Computed values

According to hybrid DFT (HSE06), MgCdInBi [Pmmm] (-1.6% uniaxial strain along [001]) (remark: without LO-TO splitting) has an ω_max(Γ) of 168 1/cm.
When Bi2O3 (P21/c) at ambient pressure is measured, the static permittivity is 18.2 (298 K, at 2 MHz). At the DFT (r2SCAN) level, α-bismuth trioxide (P = 10 GPa) shows a low-frequency dielectric constant of 30.9.
At the DFT (r2SCAN) level, La4Ga2O [I4/mmm, No. 139] shows a V/N of 27.8 Å^3/atom.
At the hybrid DFT (HSE06) level, CdZnO2 [I-42d] shows a computed bandgap of 1.45 eV.
At the MACE-MPA-0+D3(BJ) (machine-learned potential) level, InGa5N6 [P3m1, No. 156] (remark: without LO-TO splitting) shows an ω_max(Γ) of 699 1/cm.
According to PET-MAD-S 1.6 (machine-learned potential), CaZnSn [F-43m, No. 216] (remark: without LO-TO splitting) has an ω_max(Γ) of 198 1/cm.
At the DFT (r2SCAN) level, In4NAs3 [R3m, No. 160] (remark: without LO-TO splitting) shows an ω_max(Γ) of 497 1/cm.
According to DFT-LDA, BiSb3S6 [Pm, No. 6] has a ΔEf of -0.33 eV per atom.
At the BLYP level, SrPdCd [P-6m2, No. 187] shows a density of states within about 0.2 eV of the Fermi energy of 0.459 states/eV per atom.
At the DFT (r2SCAN) level, Ti2TaRh [P4/mmm, No. 123] shows a density of states within about 0.2 eV of the Fermi energy of 0.846 states/eV per atom, a Fermi-surface average of vF of 3.587 10⁵ m/s, a ħω_p (directional average) of 4.676 eV, a basal-plane Drude plasma energy ħω_p of 5.308 eV, an intraband plasma frequency ωp (E ∥ c) of 3.039 eV and a product of resistivity and electron mean free path, averaged over directions of 9.648 10⁻¹⁶ Ω m².
According to r²SCAN+D3(BJ)-ATM, ZrZnGa [C2/m, No. 12] has a ΔEf of -0.57 eV per atom.
At the PET-OMat-S+D3(BJ) (machine-learned potential) level, stibnite (antimony(III) sulfide) (+4.5% (001) biaxial strain) (remark: without LO-TO splitting) shows an ω_max(Γ) of 319 1/cm.
At the HSE06+D3(BJ) level, alpha-tin(II) oxide ([110] axis strained by -3%, remaining dimensions unchanged) shows a density of states within about 0.2 eV of the Fermi energy of 0.051 states/eV per atom, an E_strain of 10.08 meV per atom and a uniaxial stress (tension positive) of -6.622 GPa.
At the hybrid DFT (HSE06) level, MgTiGa2 [P4/mmm, No. 123] shows a density of states within about 0.2 eV of the Fermi energy of 0.277 states/eV per atom and a Fermi-surface average of vF of 6.930 10⁵ m/s.
At the r²SCAN+D3(BJ) level, Cu2SnCl6 [R3, No. 146] (-1.5% (0001) biaxial strain) shows a lowest zone-center optical phonon frequency (negative if imaginary) of 65.37 1/cm.
According to PET-OMAD-S (machine-learned potential), NbRh5 [Cmmm, No. 65] (+2.4% (001) biaxial strain) (remark: without LO-TO splitting) has an ω_max(Γ) of 224 1/cm.
According to DFT (r2SCAN), LiNaAg2Se2 [P-3m1, No. 164] has a CBM effective mass of 0.09 m₀.
At the r²SCAN+D3(BJ)-ATM level, Ta2Ti3N5 [P-6m2, No. 187] shows a ΔEf of -1.57 eV per atom.
According to DFT (PBEsol), TiNb2Al9 [Fmmm] (remark: without LO-TO splitting) has an ω_max(Γ) of 381 1/cm.
According to PBEsol+DMFT, Ni4SnSiO8 [F-43m, No. 216] (P = 2 GPa) has a max. long-lived d moment (PM state) of 1.875 μB and a maximum short-time (τ = 0) d-shell moment of 1.908 μB.
At the PET-OMat-S (machine-learned potential) level, In3AlN3Sb [Pmm2, No. 25] (remark: without LO-TO splitting) shows an ω_max(Γ) of 569 1/cm.
At the AM05+SOC level, Ti4In3 [P6/mmm] shows a computed bandgap of 0.00 eV.
At the DFT-LDA level, NiCu2Al3 [P-3m1] shows a computed bandgap of 0.00 eV.
According to rVV10, Pt2SeS3 [P-3m1, No. 164] has a maximum zone-centre vibrational frequency of the computational cell of 318.2 1/cm and an energy relative to the composition-weighted average of PtS2 and PtSe2 in their P-3m1 forms of 3.488 meV per atom.
When MgMoO4 (C2/m) is measured, the formation enthalpy is -329.9 kcal/mol, or -2.384 eV/atom (298 K). According to DFT (r2SCAN), magnesium molybdate [Cmcm, No. 63] has a ΔEf of -2.48 eV per atom.
At the PET-MAD-S 1.6 (machine-learned potential) level, TiMoSi2 [C2/m, No. 12] (remark: without LO-TO splitting) shows an ω_max(Γ) of 406 1/cm.
In experiments on unstrained InGaZnO4 (R-3m), the band gap is 3.5 eV (single crystal). At the DFT (r2SCAN) level, InGaZnO4 [R3m] (+2% biaxial strain in the (0001) plane, other dimensions held) shows a computed lowest direct band-gap energy E_dir of 1.602 eV.
According to PET-MAD-S 1.6 (machine-learned potential), Mo3In [P4/mmm, No. 123] (remark: doubtful: it relaxed to a cell whose proportions differ from the given one's by over 8%; without LO-TO splitting) has an ω_max(Γ) of 203 1/cm.
According to r²SCAN+D3(BJ)-ATM+SOC, Sc6P3TeSe2 [C2/m, No. 12] (with the lattice vectors of Sc6As3TeSe2) has a density of states within about 0.4 eV of the Fermi energy of 0.426 states/eV per atom.
According to DFT (r2SCAN), SrMnIrAs2 [F222, No. 22] has a V/N of 20.3 Å^3/atom.
At the DFT (r2SCAN) level, CsRb2RhF6 [R-3, No. 148] shows a bulk modulus K of 31 GPa.
According to DFT (r2SCAN), Be2SSe [P-4m2, No. 115] (+1% (100) biaxial strain) (remark: without LO-TO splitting) has an ω_max(Γ) of 624 1/cm.